Computed values

Calculations on the reaction O-H* + Mo(NtBu)2(NMe2)2 → O-Mo(NtBu)(NHtBu)(NMe2)2* (Mo(NtBu)2(NMe2)2 = bis(tert-butylimido)bis(dimethylamido)molybdenum) on methylated a-SiO2 (SiOCH model) with 2.8 Si-CH3 and 1.4 OH per nm² (A = 1.45 nm², P = 10 Pa) with transition-state theory on r2SCAN+rVV10 (remark: this method missed its lab check on sticking probabilities; one patch of a glass that a learned potential made; the slab may have a lower form; with estimated vibrations) yield a log10 of the prefactor of the reaction from the adsorbed state in s⁻¹ (250 °C) of 11.9 and a log10 of the rate constant of the reaction from the adsorbed state in s⁻¹ (250 °C) of 8.6.